## CaZrO3 [R3c, No. 161], (11-20) surface, 8.4-Å-thick slab
HSE06 results
calculated smallest valence-to-conduction band gap at the same k-point: 5.129 eV

## Mg2Si [Fm-3m, No. 225], (311) surface, 11.4-Å-thick slab
rSCAN results
calculated smallest valence-to-conduction band gap at the same k-point: 0.180 eV
expt.: bulk Mg2Si (antifluorite, Fm-3m): smallest direct gap 2.27 eV (E0 transition at k = 0, tentative assignment, electroreflectance)

## BaMgO2 [P4/nmm, No. 129]
HSE06 results
calculated smallest valence-to-conduction band gap at the same k-point: 4.334 eV

## Cd3Se2Te [Imm2, No. 44]
HSE06 results
calculated smallest valence-to-conduction band gap at the same k-point: 1.296 eV

## Pb4SnSSe4 [I4/m, No. 87], (100) surface, 9.5-Å-thick slab
LAK results
calculated smallest valence-to-conduction band gap at the same k-point: 1.353 eV

## AgCdInS3 [Cm, No. 8], (010) surface, 4.1-Å-thick slab
EV93 results
calculated smallest valence-to-conduction band gap at the same k-point: 1.843 eV

## MgAuBiTe3 [P2_1/m, No. 11], (010) surface, 8.8-Å-thick slab
HSE06 results
calculated smallest valence-to-conduction band gap at the same k-point: 1.643 eV

## BeHgS2 [Pna2_1, No. 33]
HSE12s results
calculated smallest valence-to-conduction band gap at the same k-point: 2.685 eV

## ordered Cd0.2Zn0.8Se0.2Te0.8 [R3m, No. 160], (11-20) surface, 6.4-Å-thick slab
HSE06 results
calculated smallest valence-to-conduction band gap at the same k-point: 2.536 eV

## ordered Ga0.5In0.5As [Pmc2_1, No. 26]
sX-LDA results
calculated smallest valence-to-conduction band gap at the same k-point: 0.397 eV
expt.: Ga0.5In0.5As (alloy, F-43m): band gap 0.75 eV

## Al2BP3, (100) film, ≈7-Å-thick layer, indices in the ordered crystal's lattice basis
HSE06 results
calculated smallest valence-to-conduction band gap at the same k-point: 1.601 eV

## ordered Pb2CdS1.5Se1.5 [C2/m, No. 12]
HSE06 results
calculated smallest valence-to-conduction band gap at the same k-point: 1.162 eV
directionally averaged hole effective mass (harmonic mean): 0.258 m_e

## Sc4GeTe4 [C2/m, No. 12], (110) surface, 3.8-Å-thick slab
HSE06 results
calculated smallest valence-to-conduction band gap at the same k-point: 1.036 eV

## LiCl2 [P-1, No. 2]
HSE06 results
calculated smallest valence-to-conduction band gap at the same k-point: 4.199 eV

## Ca6S5 [C2/m, No. 12], (010) surface, 11.9-Å-thick slab
SOGGA results
calculated smallest valence-to-conduction band gap at the same k-point: 0.689 eV

## LaAuSn [F-43m, No. 216]
r2SCAN results
calculated smallest valence-to-conduction band gap at the same k-point: 0.354 eV